| crystal | symmetry | system | theory | remark | net μ_spin per cell [μ_B] | largest local magnetic moment (spin contribution) [μ_B] |
|---|---|---|---|---|---|---|
| calcite-type GaBO3 | No. 167 | point defect V(B)^0, 40-atom cell | PBEsol | - | 3 | 0.743 |
| YScInN3 | No. 44 | point defect Ba(Y), 1 in 5 | LDA | doubtful: the moment doesn't fit the electron count, so bands are partly filled on this k-mesh | 0.787 | 0.083 |
| Al3GaO6 | No. 146 | point defect Sn(Al) (site 2 of 3), 16.7% Sn | PBEsol | doubtful | 0.438 | 0.160 |
| K2TaNbO6 | No. 6 | point defect P(O) (site 5 of 6), 8.33% P | PBEsol | doubtful | 0.124 | 0.049 |
| KAuF4 | No. 140 | point defect F(i)^0, 24-atom cell | optB88-vdW | - | 1 | 0.372 |
| gamma-Ni2SiO4 | - | point defect Sn(Si), 1 in 4 | LDA | - | 16 | 1.530 |
| In3GaSe3S | No. 156 | point defect Hg(In) (site 2 of 3), 1 in 12 | LDA | doubtful | 0.001 | 0.000 |
| Cd4Zn2S3Se3 | No. 156 | point defect As(S) (next to 1 Cd and 3 Zn), 1 in 9 | r²SCAN | doubtful: the moment doesn't fit the electron count, so bands are partly filled on this k-mesh | 0.563 | 0.140 |
| WMoO6 | P4mm | Nb substituting for W, 1 in 4 | PBE | doubtful | 0.004 | 0.000 |
| LuYO3 | No. 156 | point defect Ca(Lu), 1 in 6 | PBEsol | doubtful | 0.211 | 0.015 |
| HfSSe | No. 156 | point defect Cl(S), 1 in 9 | PBE+D3(BJ) | doubtful | 0.145 | 0.010 |
| pyrite-type OsS2 | - | point defect Ta(Os), 12.5% Ta | PBE | - | 1.094 | 0.354 |
| AlInN2 | No. 160 | point defect V(In)^0, 28-atom cell | mBJ | - | 3 | 0.583 |
| MgS | No. 186 | point defect Cu(Mg) (site 1 of 2), 1 in 16 | PBEsol | - | 1 | 0.385 |
| Al6PAs3Sb2 | Pmm2 | neutral Sb vacancy (site 1 of 2), 24-atom cell | PBEsol | doubtful: the moment doesn't fit the electron count, so bands are partly filled on this k-mesh | 0.850 | 0.147 |
| LiBaF3 | Pm-3m | neutral Ba vacancy, 40-atom cell | r²SCAN | - | 2 | 0.088 |